{"compound": "VCs₂Br₆", "space_group": "Fm3̄m, No. 225", "system": "Sb_V defect, site fraction 1/4", "method": "r²SCAN", "net spin moment of the cell [μB]": 4, "largest spin moment on one atom [μB]": 1.434}